{"formula": "Ag1 Au1 Mg1 Y1", "sg": "F-43m", "xc": "r2SCAN meta-GGA", "electrons' mean free path at 300 K [nm]": 5.164}
{"formula": "O2 Ru1", "sg": "P42/mnm", "case": "+0.5% axial strain in the [100] direction", "xc": "r2SCAN meta-GGA", "electrons' mean free path at 300 K [nm]": 5.442}
{"formula": "B4 Hf1 Ti1", "sg": "P6/mmm", "case": "superlattice, 1/1 stacking", "xc": "r2SCAN meta-GGA", "electrons' mean free path at 300 K [nm]": 40.37}
{"formula": "TiZrZn2", "sg": "Fm-3m", "xc": "GGA-PBEsol", "remark": "doubtful", "electrons' mean free path at 300 K [nm]": 16.98}
{"formula": "Y6Al2N", "sg": "Fm-3m", "xc": "r2SCAN meta-GGA", "electrons' mean free path at 300 K [nm]": 3.131}
{"formula": "Cu1 In1 Sb1", "sg": "F-43m", "xc": "r2SCAN meta-GGA", "electrons' mean free path at 300 K [nm]": 8.691}
{"formula": "B2 YAg", "xc": "GGA-PBEsol", "electrons' mean free path at 300 K [nm]": 7.392}
{"formula": "AlB2-type TaB2", "sg": "P6/mmm", "xc": "GGA-PBEsol", "electrons' mean free path at 300 K [nm]": 6.662}
{"formula": "Al1 Mo2 W1", "sg": "Fm-3m", "xc": "r2SCAN meta-GGA", "electrons' mean free path at 300 K [nm]": 4.396}
{"formula": "Ba1 Ca2 Mg1", "sg": "Fm-3m", "xc": "r2SCAN meta-GGA", "electrons' mean free path at 300 K [nm]": 8.677}
{"formula": "NaCl-type InP", "xc": "GGA-PBEsol", "electrons' mean free path at 300 K [nm]": 4.065}
{"formula": "Rh2LiSi2", "sg": "P4/mbm", "xc": "GGA-PBEsol", "electrons' mean free path at 300 K [nm]": 9.433}
{"formula": "MgTi2Zn", "sg": "P4mm", "xc": "r2SCAN meta-GGA", "remark": "doubtful", "electrons' mean free path at 300 K [nm]": 2.749}
{"formula": "YScZnIn", "sg": "F-43m", "xc": "r2SCAN meta-GGA", "electrons' mean free path at 300 K [nm]": 5.514}
{"formula": "Sc3Ir2In", "sg": "P4/mmm", "xc": "r2SCAN meta-GGA", "remark": "doubtful", "electrons' mean free path at 300 K [nm]": 13.97}
{"formula": "AlB2-type ZrB2", "xc": "GGA-PBEsol", "electrons' mean free path at 300 K [nm]": 50.46}
{"formula": "In3Li", "sg": "Pm-3m", "case": "on the lattice of In3Ga", "xc": "GGA-PBEsol", "electrons' mean free path at 300 K [nm]": 7.368}
{"formula": "As1 Pt1 Sr1", "sg": "P-6m2", "xc": "r2SCAN meta-GGA", "electrons' mean free path at 300 K [nm]": 4.287}
{"formula": "In6 Zr1", "sg": "Fm-3m", "xc": "r2SCAN meta-GGA", "electrons' mean free path at 300 K [nm]": 3.757}
{"formula": "ScRhCuMg", "sg": "F-43m", "xc": "r2SCAN meta-GGA", "electrons' mean free path at 300 K [nm]": 6.197}
{"formula": "Nb", "sg": "Fd-3m", "xc": "r2SCAN meta-GGA", "electrons' mean free path at 300 K [nm]": 3.599}